- BaCaMg$_{2}$Ge$_{2}$ (P$\bar{3}$m1): r2SCAN meta-GGA (remark: metallic, and in good metals electrons carry most of the heat) K/G 1.35, longitudinal wave velocity 4.65 km/s, transverse sound velocity 2.84 km/s, Debye velocity 3.14 km/s, Debye temperature T$_{D}$ 313 K, minimum lattice thermal conductivity 0.65 W/(m·K)
- In$_{4}$Sb$_{2}$S$_{9}$ (P$\bar{3}$c1): r2SCAN shifted to the HSE06 gap ordinary refractive index at 589 nm 3.70, index of refraction along c at a wavelength of 589 nm 3.63
- NaTmBr4 (P2/m): r2SCAN+rVV10 hole DOS mass m$_{dh}$ 3.0 mₑ, valence band effective density of states N$_{v}$ at 300 K 1.3e+20 per cm³, VB1–VB2 splitting 0.00 eV
- Sn$_{3}$(P$_{2}$O$_{7}$)$_{2}$ (P2$_{1}$/c): r2SCAN shifted to the HSE06 gap threshold energy for direct absorption of 1 per micrometer 4.86 eV, calculated excess of the optical onset over the energy gap 0.06 eV, threshold energy for direct absorption of 10 per micrometer 4.90 eV, direct contribution to the absorption coefficient at 589 nm 0.00 per μm, ideal solar cell efficiency η (thickness L = 0.5 μm, direct absorption) 0.0 %